First-principles data

formula & space group & functional & remark & electron effective mass m* [m₀] \\
\hline
Cd$_{2}$Zn$_{3}$S$_{3}$Se$_{2}$ & No. 44 & r²SCAN & - & 0.15 \\
SrGe2IBr5 & Cm & r2SCAN+rVV10 & doubtful & 0.58 \\
La$_{4}$YAl$_{3}$O$_{12}$ & No. 2 & GGA-PBEsol & - & 1.89 \\
Ta$_{3}$V$_{3}$N$_{10}$ & No. 38 & GGA-PBEsol & - & 0.48 \\